Ce2N2Te (C2/m), (001) surface, another cut; r2SCAN+rVV10 (remark: may be polar); surface energy per unit area 0.9 J/m^2
Si: the Si(001) surface with 2 Cl and 2 H added, structure abbc45; r²SCAN; energy difference ΔE with respect to the starting configuration -1.99 eV
Zr3Si5 on Si, 1/3 In in plane 1, doped to 2.5 × 10²⁰ cm⁻³; GGA-PBE; W_sep 2.40 J/m^2
Th3RhIr2Sn3 (P-6); r²SCAN; magnetic moment 0.0 Bohr magnetons per atom
Zr2AsTe2 (R-3m); r2SCAN+rVV10; magnetic moment 0.0 Bohr magnetons per atom
negatively charged NV center with three back tin atoms in cubic SiC strained by (−2%, +1.5%, −2%); VASP (PBE); axial zero-field splitting (ZFS) constant D 1548 MHz; ¹³C Fermi contact term at C1 67.2 MHz; anisotropic hyperfine constant b of ¹³C at C1 21.7 MHz
+1.5%-strained GaAs with one In atom knocked off its site; VASP (LDA); displacement threshold 10.1 eV; critical electron energy for knock-on displacement 384 keV; vacancy–interstitial pair formation energy 4.63 eV; pair relaxation volume ΔV_rel -2.47 Å³
LaRh3Si2 (Imma); r²SCAN; density 8.49 g/cm3; formation energy with respect to competing phases -55 meV per atom; crystal binding energy relative to isolated atoms 6.04 eV per atom; density of states at the Fermi level 0.16 per eV per atom